DFT results

Formula & Space group & Method & Remark & Heat of formation [eV per atom] & measured \\
\hline
scheelite-type CaMoO4 & I41/a & DFT-PBEsol & - & -2.6 & formation enthalpy = -372.3 kcal/mol (298 K) \\
Li₂InGaSe₄ & I4̄2m & DFT-r2SCAN & - & -0.9 & - \\
Pb₅CdSn₂Se₈ & Cm & DFT-PBEsol & - & -0.5 & - \\
FeNiF₆ & R3̄ & MS-PBEl & - & -1.9 & - \\
MgGa & C2/m & DFT (LDA) & doubtful: it includes the strain energy of another functional's geometry & -0.1 & MgGa (I41/a): formation enthalpy = -26 kJ/mol (referred to solid Mg and solid Ga) \\
Nb4InAlC2 & P-6m2 & MS2 & doubtful: it includes the strain energy of another functional's geometry & -0.5 & - \\
Pt₇Si & Fm3̄m & DFT (LDA) & doubtful: it includes the strain energy of another functional's geometry & -0.2 & - \\
K3NiO2 & P42/mnm & DFT-r2SCAN & - & -1.2 & - \\
Ag₂ZnSnSe₂Te₂ & C2 & DFT-r2SCAN & - & -0.3 & - \\
K₂PdS₂ & Cmc2₁ & MACE-MPA-0 (machine-learned potential) & - & -0.9 & - \\
C₆Cl₄S₄ & P2₁/c & r2SCAN+rVV10 & - & 0.1 & - \\
LaCuTa2O7Cl & P4/mmm & DFT-PBEsol & - & -2.6 & - \\
W2RuPt & Pmmm & DFT (LDA) & - & -0.1 & - \\
TiIrCoCu & F4̄3m & MS-PBEl & - & -0.3 & - \\
Ni2Cu4In7Sn & Pm & DFT-r2SCAN & - & 0.0 & - \\
YZr₂Au₄Zn & R3̄m & DFT-r2SCAN & - & -0.6 & - \\
LaAsS & Pnma & DFT-HSE06 & doubtful: it includes the strain energy of another functional's geometry & -1.9 & - \\
HfTiSe₄ & C2 & rVV10 & - & -1.2 & - \\
InBiSe₂ & C2/c & DFT-PBEsol & - & -0.3 & - \\
LiCrS₂ & P3̄m1 & PET-OMat-S (machine-learned potential) & not the ground state & -1.0 & - \\
Co₂ZrSi₂ & I4/mmm & DFT (LDA) & - & -0.9 & - \\
Cd₂Hg₂SeTe₃ & P3m1 & AM05 & doubtful: it includes the strain energy of another functional's geometry & -0.3 & - \\
Nb₂Pd & P4/nmm & optPBE-vdW & - & -0.2 & - \\
scandium disilicide & Cmcm & DFT-HSE06 & doubtful: it includes the strain energy of another functional's geometry & -0.5 & - \\
SnGeTe2 & R-3m & DFT-r2SCAN & - & -0.1 & - \\
Pt2CuSi & Fmmm & PET-OMat-S (machine-learned potential) & - & -0.4 & - \\
Ag3GeTe4 & Pmn21 & DFT-HSE06 & doubtful: it includes the strain energy of another functional's geometry & -0.1 & - \\
Ge₄SSe₃ & P4/mmm & DFT-PBEsol & - & -0.2 & - \\
Cs₃Rb₂AuSbAs & R3m & MS0 & - & -0.5 & - \\
Hf₂Cu₂AlSiAs₂ & P4̄m2 & DFT-r2SCAN & - & -0.5 & - \\
MnRu5Si4 & P4/mmm & PET-OMat-S (machine-learned potential) & not the ground state & -0.5 & - \\
BaLaS₂Cl & P4/nmm & DFT-r2SCAN & - & -2.4 & - \\